Computed values

According to binary-encounter-Bethe (BEB) theory on G0W0 levels//ωB97X-D3(BJ), gaseous GeF4(NCMe) (name: (acetonitrile)tetrafluorogermanium) (remark: not checked against measurements) has an electron-impact ionisation rate coefficient for Maxwellian electrons at kT = 2 eV of 4.5e-17 m³/s, an electron-impact ionisation rate coefficient for Maxwellian electrons at kT = 3 eV of 7.3e-16 m³/s, an electron-impact ionisation rate coefficient for Maxwellian electrons at kT = 5 eV of 8e-15 m³/s and an electron-impact ionisation rate coefficient for Maxwellian electrons at kT = 10 eV of 6.1e-14 m³/s.

At the DLPNO-CCSD(T)/CBS//B3LYP-D4 plus ωB97M-V/SMD solvation level, the aqueous cleavage of the Si-N bond of SiF3-NHBH2 (a cluster model of SiBN) by HF with H3O⁺ (3 further explicit waters, etchant at 1 mol/L, its parts already together, associative path) (remark: this method missed its lab check; ωB97M-V's Si-N barriers are far below those from measured etch rates) shows a Gibbs free energy barrier at 25 °C (largest rise from the reactants or any preceding minimum) of 58.7 kJ/mol and a lg(k/s⁻¹) per bond from Eyring theory at 25 °C and c(preassociated etchant) = 1 mol/L of 2.5.

At the r2SCAN-D4//ωB97X-D3(BJ) level, the gas-phase protolysis Ir(CH2CHCHCH2)Cp + N2H4 → Ir(CH2CHCHCH2)(NH2NH) + CpH (remark: the same calculation in ωB97M-V missed its lab check on activation energies; the saddle lies below the separated products) shows an enthalpy of activation at 298 K (singlet pathway, from separated reactants) of 102.3 kJ/mol.

According to r2SCAN+rVV10, the band of the antisymmetric deformation of CH3 bonded to Si (mixed with the antisymmetric deformation of CH3 bonded to N; umbrella of CH3 bonded to N; 7 modes per cell) at the reacting site after the step SiMe3(NMe2) → SiMe3* + NMe2* on bare GaAs(110) (A_cell = 1.4 nm²) (remark: the product may have lower forms) has an ω_harm (intensity-weighted mean) of 1432 cm⁻¹ and a vibrational wavenumber in the harmonic approximation with hydrogen exchanged for deuterium of 1033 cm⁻¹.